{"formula": "P diffusion along the coincidence-site-lattice interface between Cu(111) and Ta-terminated WC-structured TaN(0001)", "case": "4:3 coincidence cell, rotation angle 30°, TaN strained by -0.6% and -0.6%", "xc": "RPBE", "remark": "the same calculation in r2SCAN missed its lab check; an idealized interface; may depend on the cell's width", "migration barrier of the P interstitial or interstitialcy (along [-101]) [eV]": 0.86, "migration barrier of the P interstitial or interstitialcy (along [1-21]) [eV]": 0.86}